At the DFT-HSE06 level, Rb5CrCl8 [Cmmm] shows a maximum absolute site-projected moment within Cr spheres of 2.79 Bohr magnetons.